Simulation summary

Formula, Symmetry, Case, Theory, Remark, Isotropic ²⁷Al HFCC [MHz], b(²⁷Al) = (A_∥ − A_iso)/2 [MHz]
α-Al2O3, R-3c, "S on O's site, charge +1, spin 1/2, about C2 symmetry, nucleus: Al with 6 O at 1.84 to 2.06 Å, 4.74 Å from the atom with the most spin, mean of 2 alike", HSE06, this charge is never the stable one; the isotropic part lacks core polarization, 2.09, 1.05
wurtzite aluminum nitride, -, "missing Al atom adjacent to substitutional Zn on the Al site, charge -1, spin 3/2, about Cs symmetry, nucleus: Al with 4 N at 1.84 to 1.89 Å, 1.84 Å from the atom with the most spin, mean of 2 alike", PBEsol on HSE06 geometries, the isotropic part lacks core polarization, -7.70, 0.51